Computed values

BaMg5Bi4 [P-3m1], at T = 300 K by r2SCAN+rVV10 => phonon thermal conductivity along the a axis 1.1 W/m-K, κph ∥ b 1.1 W/m-K, c-axis lattice thermal conductivity 1.2 W/m-K
Lu2CAt2 [P-3m1], at T = 600 K by r2SCAN+rVV10 => phonon thermal conductivity along the a axis 2.2 W/m-K, κph ∥ b 2.2 W/m-K, c-axis lattice thermal conductivity 0.42 W/m-K
stannite copper manganese tin selenide [I-42m], at T = 300 K by r2SCAN meta-GGA => phonon thermal conductivity along the a axis 4.8 W/m-K, κph ∥ b 4.8 W/m-K, c-axis lattice thermal conductivity 4.7 W/m-K
Ba5(BO3)3F [Pnma], at 300 K by r2SCAN meta-GGA => phonon thermal conductivity along the a axis 0.96 W/m-K, κph ∥ b 0.85 W/m-K, c-axis lattice thermal conductivity 0.90 W/m-K
AgMgP2O7 [C2], at T = 600 K by r2SCAN meta-GGA => phonon thermal conductivity along the a axis 1.6 W/m-K, κph ∥ b 1.7 W/m-K, c-axis lattice thermal conductivity 2.0 W/m-K
MgBeS2 [Cm], at 300 K by r2SCAN meta-GGA => κL 21 W/m-K, lattice thermal conductivity κl in the absence of isotopic disorder 22 W/m-K, lattice thermal conductivity at a grain size of 100 nm 12 W/m-K, lattice thermal diffusivity (D_lat) 12 mm²/s, CV 1.85 MJ/(m³ K), heat-capacity-weighted anharmonic phonon linewidth as a percentage of frequency 0.74
tricalcium tungstate [R-3], at T = 600 K by r2SCAN meta-GGA => phonon thermal conductivity along the a axis 3.5 W/m-K, κph ∥ b 3.5 W/m-K, c-axis lattice thermal conductivity 3.2 W/m-K
SrNi(SeO4)2 [R-3], at 300 K by r2SCAN+U => phonon thermal conductivity along the a axis 1.8 W/m-K, κph ∥ b 1.8 W/m-K, c-axis lattice thermal conductivity 1.4 W/m-K